compound  space group  theory  computed E_LUMO − E_HOMO [eV]  highest spin magnetic moment among all atomic sites [Bohr magnetons]
CaLa2RuO6  P21/c  r²SCANh  1.545  1.353